DFT results

a freestanding HfO2 membrane with (101) faces and 6 cation layers, derived from the polar oIII polymorph (Pca2_1) (c as polar axis, F⁻ bound to the positive polar surface and F on O sites of the negative one, areal density 1 per 36 Å² each) was studied in r²SCAN+rVV10 (remark: not checked against measurements), where its surface stress along the cell's 5.01 Å edge (positive if tensile) equals -0.38 N/m, its surface stress perpendicular to the cell's 5.01 Å edge (positive if tensile) equals 2.96 N/m and its magnitude of the shear surface stress along the cell's 5.01 Å edge equals 0.03 N/m.